DFT results

gaseous CdCl2⁻ (doublet, anion of: cadmium dichloride) was studied in ωB97X-D3(BJ), where its Cd-Cl distance (center to ligand) equals 2.482 Å and its Cl-Cd-Cl angle equals 118 degrees.